Q: What does DFT (r2SCAN) give for the 11 O atoms (those within 4 Å of the defect) at interstitial H (charge -1; as H on metal; nearest metals Ga at 1.6 Å, Zn at 2.0 Å, Zn at 2.4 Å, Ga at 3.1 Å and Zn at 3.1 Å) in amorphous InGaZnO4 generated with a cooling rate of 3 K/ps (remark: not checked against measurements; a learned potential made the glass; usually not the lowest form at this charge; without the cell's charged background, about 0.2 eV higher per unit of positive charge)?
A: The mean initial-state O 1s binding-energy shift (relative to the same atoms without the defect) is -0.06 eV.